Simulation summary

formula, space group, system, functional, remark, result
ordered Mg0.25Zn0.75Se, #215, "Ta substitutional on Mg (Ta_Mg), an ordered alloy", DD-RSH-CAM, -, FWHM at room temperature of the luminescence from electron capture by a centre of charge +2 0.31 eV
gas-phase e⁻ + AlCl3(OC4H8) → AlCl3 + [OC4H8]⁺ + 2 e⁻, -, thf: tetrahydrofuran, CCSD(T)//ωB97X-D3(BJ), not checked against measurements, thermochemical onset at 0 K 11.03 eV
"monoclinic Hf0.5Zr0.5O2, space group P21/c, with Sr on 3.12% and W on 3.12% of cation sites", -, "stress-free, one quasi-random Hf15Zr15SrWO64 cell", r2SCAN+rVV10, -, volumetric mass density 7.972 g cm⁻³; effective polar vibrational mode frequency 339 cm^-1
"silicon dangling bond backed by one germanium, one oxygen and one silicon atom near the interface of HfO2/SiO2 on Si0.5Ge0.5(001) strained to the silicon lattice", -, "0.4 Å into the Si0.5Ge0.5 from interface 4, the lower (001) face of Si0.5Ge0.5 against SiO2, total charge 0, reaction: Si-H + H′2 → Si-H′ + HH′", r2SCAN+rVV10, one path at one site in one model; the products have a lower arrangement; the same calculation in HSE06 missed its lab check, "E_final − [E(isolated neutral passivated site) + E(H2, gas)] 0.41 eV"